We ran an independent-particle absorption spectrum with spin-orbit coupling (PBE, with HSE06's shift) on Mg3Be2Te5 (Cmc21) (gap: HSE06, wavelength: 589, thickness: 500) and found that its Abbe number ν_d with spin-orbit interaction included is 12.5.